Computed values

[PET-OMat-S (machine-learned potential)] La-Ni-Li-Sn compound La2NiLiSn4 (Amm2, orthorhombic): Voigt–Reuss–Hill shear modulus = 30.59 GPa, Hill Young's modulus EH = 78.55 GPa, νH = 0.284, longitudinal sound speed in the polycrystalline material = 3.829 km s⁻¹, polycrystalline shear wave velocity = 2.104 km s⁻¹, θD from the mean sound velocity = 240.2 K
[SevenNet-0 (machine-learned potential)] Ti3SiO (Cmcm, orthorhombic): Voigt–Reuss–Hill shear modulus = 59.63 GPa, Hill Young's modulus EH = 160.0 GPa, νH = 0.342, longitudinal sound speed in the polycrystalline material = 7.198 km s⁻¹, polycrystalline shear wave velocity = 3.529 km s⁻¹, θD from the mean sound velocity = 501.6 K